First-principles data

## HfZrN2O [I4mm], V(O)^{0}, 25-atom cell, from the pure elements
DFT-HSE06 results
remark: doubtful: it includes the strain energy of another functional's geometry
E_form: 6.66 eV

## GaAlAs2 [P3m1], V(Al)^{0} (site 2 of 3), 36-atom cell
DFT (LDA) results
remark: doubtful
calculated max. energy gap near E_F: 0.292 eV

## BaPdCuSi [R3m], Ag(Cu), 12.5% Ag
DFT-r2SCAN results
near-Fermi-level density of states (DOS, window half-width ≈ 0.4 eV): 0.448 states/eV per atom

## SrAgCrTe3(010) surface [P21/m], 4.2 Å film
DFT (LDA) results
magnetization M: 0.50 Bohr magnetons per atom

## CsHBr2 [I4/mcm]
WC results
CBM effective mass: 0.33 mₑ

## Ca3PtAl3Sn2(10-10) surface [P-62m], 6.3 Å film
DFT-HSE06 results
remark: doubtful: it includes the strain energy of another functional's geometry
surface energy σ: 0.94 J/m²

## MnCr2GeTe6 [R3], Sn(Cr) (site 1 of 2), 1 in 6
DFT-PBEsol results
cell parameter a: 6.916 angstrom
unit cell dimension c: 18.64 angstrom
average distance from the impurity site to the 6 nearest atoms: 3.058 angstrom
relative change in volume per atom: 3.139 %

## SmNbO4 [C2/c], (010) surface, 5.5 Å film
DFT-PBEsol results
average nearest-neighbor distance: 1.912 angstrom
distance between the top and bottom atomic planes of the slab: 4.667 angstrom
min. internuclear distance: 1.823 angstrom